First-principles data

| crystal | space group | case | functional | remark | hole eff. mass (directional harmonic avg.) [m₀] |
|---|---|---|---|---|---|
| In2S3 | R-3c | -0.75% uniaxial strain along [0001] | DFT (LDA) | doubtful: the gap is so narrow that the bands may be inverted | 0.667 |
| NaPbCoH6 | Cm | - | DFT-r2SCAN | doubtful | 1.823 |